Calculated properties

We ran r2SCAN+rVV10 on the orthorhombic Cu3Sn(001)/zinc-blende BeTe(100) interface (remark: this method failed a lab check: work of separation) and found that its work of separation is 0.92 J/m².

We ran r2SCAN+rVV10 on the cubic PbSe(110)/rhombohedral TlBiS2(10-14) interface and found that its work of separation is 0.50 J/m², its shortest distance across is 2.88 Å and its interface dipole is 0.22 eV.

We ran r2SCAN+rVV10 on R-3 MgTiO3(0001) on I-42d SiO2(101) and found that its work of separation is 1.00 J/m², its shortest distance across is 1.61 Å and its interface dipole is -1.43 eV.

We ran r2SCAN+rVV10 on the cubic LaNi2(111)/rhombohedral InF3(0001) interface (remark: this method failed a lab check: work of separation) and found that its work of separation is 3.34 J/m².

We ran r2SCAN+rVV10 on the hexagonal WS2(0001)/trigonal La2O2S(0001) interface and found that its work of separation is 0.38 J/m², its shortest distance across is 3.01 Å and its interface dipole is 0.20 eV.

We ran r2SCAN+rVV10 on the cubic AlAs(110)/tetragonal InGaAs2(100) [zincblende (110)] interface, fit 2 and found that its work of separation is 1.70 J/m², its shortest distance across is 2.45 Å and its interface dipole is -0.10 eV.

We ran r2SCAN+rVV10 on the cubic MgAu(110)/α-W(110) interface and found that its work of separation is 3.50 J/m², its shortest distance across is 2.79 Å and its contact potential is -0.78 eV.

When F-43m AgI(110) on P-4m2 InGaSb2(100) [zincblende (110)], fit 3 is calculated with r2SCAN+rVV10, the work of separation is 0.33 J/m², the shortest distance across is 2.67 Å and the interface dipole is 0.74 eV.